Calculated properties

compound & space group & case & functional & remark & highest zone-center phonon frequency [cm-1] \\
\hline
Ir2Si & Fm-3m & - & HSE & without LO-TO splitting & 386 \\
Cr2NbC2 & R-3m & +1.5% [1-100] uniaxial strain & GGA-PBEsol & without LO-TO splitting & 628 \\
CrNb6 & C2/m & - & SevenNet-l3i5 (machine-learned potential) & without LO-TO splitting & 228 \\
Al3P2As & I-4m2 & +0.5% isotropic strain within the (001) plane & GGA-PBEsol & without LO-TO splitting & 433 \\